Simulation summary

[r2SCAN] Sc6Zr2N (C2/c), (10-1) face: vacuum work function = 3.45 eV
[r2SCAN] GdPt2O4 (I41/a), (100) face: vacuum work function = 5.66 eV
[r2SCAN] Zr3Ge2 (P4/mbm), (111) face: vacuum work function = 4.06 eV
[r2SCAN+rVV10] Sb5Se5S2 (C2/m), (201) surface: vacuum work function = 4.28 eV
[r2SCAN] Sc3IrZn2 (P-3m1), (02-21) surface: vacuum work function = 3.19 eV
[r2SCAN] OsAl3 (P63/mmc), (20-21) face: vacuum work function = 4.18 eV
[r2SCAN] Ti3V2Si3 (P63/mcm), (11-22) face: vacuum work function = 4.11 eV
[r2SCAN] Fe2Pd (Fd-3m), (311) surface: vacuum work function = 4.29 eV